Simulation summary

| Crystal | System | Functional | Remark | Result |
|---|---|---|---|---|
| an isolated pair of neutral Sr and Ba atoms | lowest electronic state found, spin-unrestricted | scalar-relativistic MP2 | unlike r2SCAN's | net number of unpaired electrons at 0.6 Å 2; net number of unpaired electrons at 0.7 Å 0.00; net number of unpaired electrons at 1.5 Å 2; net number of unpaired electrons at 1.6 Å 2; net number of unpaired electrons at 3.25 Å 0.00; net number of unpaired electrons at 3.5 Å 0.00 |
| S on the Al sublattice at the Σ7 (321)[-111] symmetric tilt GB of CsCl-ordered RuAl | 1 solute atom per 1.00 nm² | r2SCAN meta-GGA | not checked against measurements | impurity segregation energy at the most favourable site with respect to a substitutional lattice site in bulk RuAl (negative = exothermic) -0.90 eV |